[r2SCAN] LiMgTi2TaC2O3 (P3m1): formation energy per atom = -2.06 eV per atom
[r2SCAN] Zr₃GeO₈ (#121): lattice thermal conductivity along the a axis at 300 K from the Boltzmann transport equation with r2SCAN = 4.87 W/(m·K), BTE-calculated b-direction phonon thermal conductivity κph at 300 K in r2SCAN = 4.87 W/(m·K), lattice thermal conductivity κL in the c direction at 300 K from the phonon BTE with the r2SCAN functional = 3.82 W/(m·K), phonon mean free path at which the normalized cumulative κL reaches 0.5 (BTE with r2SCAN, T = 300 K) = 9.6 nm, isotope-pure κph at T = 300 K, averaged over directions (BTE, r2SCAN) = 4.55 W/(m·K), four-phonon scattering rate of heat-carrying phonons normalized to their total rate at 300 K (Boltzmann equation, r2SCAN functional) = 9.0 %
[MPB, on r2SCAN with the gap of HSE06] LiB₆C (#38): min. wavelength for anomalous dispersion (negative β2) in a waveguide = 721 nm
[r2SCAN] Y₃InAs₄ (#221), (100) facet: γ_surf = 0.62 J m⁻²
[r2SCAN+rVV10] RbZnCl₃ (#62): formation energy per atom = -1.80 eV per atom
[DD-RSH-CAM with spin-orbit coupling] BeSeO₄ (#20): calculated DD-RSH-CAM Eg(min. direct) − Eg(fundamental) = 0.00 eV
[r2SCAN] Be₂PN₃ (#36), temperature: 300: lattice thermal conductivity κL in the c direction at 300 K from the phonon BTE with the r2SCAN functional = 134.44 W/(m·K)
[r2SCAN, for one domain at 0 K] CaMgZn₂O₄ (#36): absolute c-axis piezoelectric strain coefficient d33 = 25.5 pC/N